First-principles data

CH3CO* on O-precovered Ru(0001), 13.8 O nm⁻², surface cell area 1.02 nm² | rev-vdW-DF2 | shortest bond from adsorbate C to surface Ru 2.27 Å | C-H bond length within the adsorbate 1.10 Å | C-C bond length within the adsorbate 1.50 Å | C-O bond length within the adsorbate 1.19 Å